Task: estimate the DFT (r2SCAN) result for tetragonal MnBiNO (space group P4/nmm, no. 129) (at p = 12 GPa).
Answer: spectral reflectance at 589 nm 31.93 %, n at 589 nm 2.178, imaginary refractive index (589 nm) 1.643, n at 193 nm 2.295 and imaginary refractive index (193 nm) 1.712